{"compound": "ordered Mg₀.₁₂₅Zn₀.₈₇₅Se", "space_group": "F4̄3m", "system": "substitutional Na on the Zn site, ordered alloy, 24g site, CN = 4 (Se), mean bond 2.46 Å", "method": "r²SCAN", "Bader charge of the Na atom (defect charge -1) [e]": 0.82}
{"compound": "HfZrO4", "space_group": "Cmmm", "system": "Na on Hf's site", "method": "r²SCAN", "remark": "this charge state isn't settled", "Bader charge of the Na atom (defect charge +1) [e]": 0.87}